{"formula": "monoclinic Au1 Li1 S2(100)", "sg": "No. 12", "case": "13.4-Å-thick slab", "xc": "DFT (PBEsol)", "remark": "doubtful: two programs disagree under PBEsol", "computed band gap [eV]": 0.19}
{"formula": "monoclinic C1 Hf4 N3", "sg": "No. 12", "case": "neutral nitrogen vacancy defect (site 4 of 4), vs. pure elements, 48 atoms/cell", "xc": "DFT (r2SCAN)", "remark": "doubtful", "formation energy [eV]": 3.31}
{"formula": "trigonal Cd1 Sb2(0001)", "sg": "No. 164", "case": "11.0-Å-thick slab", "xc": "DFT (r2SCAN)", "density of states within about 0.2 eV of the Fermi level [states/eV per atom]": 0.599}
{"formula": "ScPd7Ge2", "sg": "I4/mmm", "case": "(100) surface, 4.0 Å film", "xc": "DFT (PBEsol)", "surface energy [J/m2]": 1.63}
{"formula": "tetragonal Ga1 Mg4 Sn5", "sg": "No. 123", "xc": "DFT (r2SCAN)", "volume [Å³/atom]": 23.4}
{"formula": "orthorhombic Co3 Ir1 Ru1(010)", "sg": "No. 44", "case": "3.5-Å-thick slab", "xc": "hybrid DFT (HSE06)", "computed band gap [eV]": 0.00}
{"formula": "tetragonal Mg2 Y1", "sg": "No. 141", "case": "tantalum substituting for yttrium, 1 of 8 replaced", "xc": "DFT (r2SCAN)", "density of states within about 0.4 eV of the Fermi level [states/eV per atom]": 0.850}
{"formula": "trigonal Al1 As3 Ga1 In1(11-20)", "sg": "No. 156", "case": "6.2-Å-thick slab", "xc": "GW (G0W0@r²SCAN)", "computed band gap [eV]": 1.41}
{"formula": "orthorhombic Si1 Sn1(100)", "sg": "No. 53", "case": "4.2 Å slab, dangling bonds saturated with H", "xc": "r²SCAN+rVV10", "computed band gap [eV]": 1.89}
{"formula": "tetragonal Bi1 Lu2 O8 V1", "sg": "No. 82", "xc": "BLYP+U", "remark": "doubtful", "hole mass (harmonic mean over directions) [m_e]": 2.862}
{"formula": "hexagonal Co1 Ir1 Ta1(10-10)", "sg": "No. 194", "case": "3.7-Å-thick slab", "xc": "N12", "density of states within about 0.2 eV of the Fermi level [states/eV per atom]": 0.915}
{"formula": "tetragonal Au1 Ni1(001)", "sg": "No. 129", "case": "13.9-Å-thick slab", "xc": "DFT (PBEsol)", "remark": "doubtful", "magnetocrystalline anisotropy (positive for an easy axis) [meV/atom]": 0.177, "magnetocrystalline anisotropy per area of the film (positive for an easy axis) [mJ/m²]": 2.865}
{"formula": "tetragonal Ba1 Fe1 Si3", "sg": "No. 107", "case": "neutral silicon vacancy defect (5-fold site), 25-atom supercell", "xc": "hybrid DFT (HSE06)", "density of states within about 0.4 eV of the Fermi level [states/eV per atom]": 0.327, "spin polarisation near the Fermi level [%]": -24.24, "net spin moment of the cell [μB]": 11.52, "largest spin moment on one atom [μB]": 2.607}
{"formula": "trigonal Mg1 Mn2 O8", "sg": "No. 164", "case": "2D sheet, 2-layer slab", "xc": "r²SCAN+D3(BJ)", "remark": "doubtful", "mean electron effective mass [m_e]": 3.83}
{"formula": "tetragonal La4 Ni1 Pd1(101)", "sg": "No. 124", "case": "9.5-Å-thick slab", "xc": "hybrid DFT (HSE06)", "density of states within about 0.2 eV of the Fermi level [states/eV per atom]": 0.925}
{"formula": "SrMg9Pd3", "sg": "P-1", "case": "neutral Pd vacancy (next to 10 Mg), 26-atom cell", "xc": "DFT (r2SCAN)", "density of states within about 0.4 eV of the Fermi level [states/eV per atom]": 0.430}
{"formula": "monoclinic Co3 Cu1 Pt2 Ti2", "sg": "No. 6", "xc": "PET-OMat-S (machine-learned potential)", "transverse speed of sound in a polycrystal [km/s]": 2.602, "elastic Debye temperature [K]": 366.5}
{"formula": "tetragonal In8 Pd23 Si1", "sg": "No. 119", "xc": "optB88-vdW", "density of states within about 0.4 eV of the Fermi level [states/eV per atom]": 0.433}
{"formula": "tetragonal Ba3 Nb2 O7", "sg": "No. 139", "xc": "DFT (r2SCAN)", "lattice constant a [Å]": 4.095, "lattice constant c [Å]": 21.64}
{"formula": "orthorhombic C3 O1 Ti4", "sg": "No. 65", "case": "neutral carbon vacancy defect (site 2 of 2), 32-atom supercell", "xc": "DFT (PBEsol)", "density of states within about 0.4 eV of the Fermi level [states/eV per atom]": 0.330}
{"formula": "tetragonal Co1 Fe2 Ni1 Pt2(110)", "sg": "No. 99", "case": "5.6-Å-thick slab", "xc": "DFT (r2SCAN)", "surface energy [J/m2]": 2.21}
{"formula": "tetragonal Ca1 Mn1 Ni1 P2", "sg": "No. 119", "case": "neutral phosphorus vacancy defect, 25-atom supercell", "xc": "DFT-LDA", "density of states within about 0.4 eV of the Fermi level [states/eV per atom]": 0.609, "spin polarisation near the Fermi level [%]": -1.48, "net spin moment of the cell [μB]": 5.228, "largest spin moment on one atom [μB]": 3.152}
{"formula": "trigonal C2 Hf3 N4 Ti3", "sg": "No. 156", "xc": "TM", "density of states within about 0.4 eV of the Fermi level [states/eV per atom]": 0.318}
{"formula": "cubic Ir7 V1", "sg": "No. 225", "case": "neutral interstitial nitrogen atom, 32-atom supercell, Ir-rich conditions", "xc": "hybrid DFT (HSE06)", "remark": "doubtful: it includes the strain energy of another functional's geometry", "formation energy [eV]": 1.97}